Computed values

Sr2ScBiO6 (space group R-3, #148) by SOGGA => heat of formation -2.49 eV per atom
In5P2Sb3 (space group Immm, #71), (010) slab, film 11.5 angstroms in thickness by HISS => electron work function 4.50 eV